When triclinic sodium molybdenum oxide (NaMoO2) in P-1 is calculated with HSE06, the calculated minimum direct band gap is 1.95 eV.

We ran r²SCANh on tetragonal AgAlAs4Si2 in I-4 and found that its calculated minimum direct band gap is 1.58 eV, its calculated E_gap with SO coupling is 1.50 eV, its density ρ is 4.60 g cm⁻³ and its energy relative to the most stable decomposition products is 47 meV atom⁻¹.

When monoclinic vanadium sulfide (VS3) in P21/m is calculated with HSE06, the calculated minimum direct band gap is 1.84 eV.

We ran B3LYP on monoclinic mercury tin fluoride (Hg3SnF6) in C2/m and found that its calculated minimum direct band gap is 3.62 eV and its density ρ is 6.42 g cm⁻³.

In experiments on Co2O3 (phase not stated), the density is 5.18 g/cm³ (given as specific gravity). When rhombohedral Co2O3 (cobalt(III) oxide) in R-3c is calculated with HSE06, the calculated minimum direct band gap is 3.80 eV, the density ρ is 6.58 g cm⁻³ and the energy relative to the most stable decomposition products is 87 meV atom⁻¹.

We ran HSE06 on K11In(PO4)4 in P1 and found that its calculated minimum direct band gap is 5.07 eV.

When monoclinic ordered FeGa2.5Al0.5 in P21 is calculated with r²SCAN, the calculated minimum direct band gap is 0.86 eV.

When RhAsSe in Pca21 is calculated with HSE06, the calculated minimum direct band gap is 2.02 eV.